| crystal | system | functional | remark | absolute IR intensity A per cell (E-field perpendicular to the surface) [km/mol] |
|---|---|---|---|---|
| otherwise H-passivated Si(001)-(2×1) surface | band of the bend of CH bonded to C and Si (the highest in wavenumber of 3 such; one mode per cell) at the reacting site after the step C2H2(g) → C2H2* (at the two atoms of one dimer (bare Si and bare Si)), in-plane cell area of 2.4 nm² | rev-vdW-DF2 | not checked against measurements; the product may have lower forms | 0.0 |
| (101) surface of α-cristobalite SiO₂ with 4.9 Q³ silanols/nm² | band of the bend of OH bonded to Si (mixed with the motion of the slab's own bonds; Si-O stretch of OH bonded to Si; the 3rd highest in wavenumber of 3 such; one mode per cell) at the reacting site after the step Mo(CO)6 → Mo(CO)5* + CO, in-plane cell area of 1.6 nm² | DFT-PBEsol | not checked against measurements; the product may have lower forms; less sure, as it couples to atoms that were held | 36 |